Within r²SCAN+rVV10, monoclinic Y4CuTeSe2 in P2/m is found to have a stiffness matrix element C46 of 22.4 GPa.